DFT results

1. Σ3 (11-1)/(-1-15)[1-10] asymmetric tilt grain boundary in fcc Au: r2SCAN (remark: a lower structure may exist) minimum Au-Au distance 2.76 Å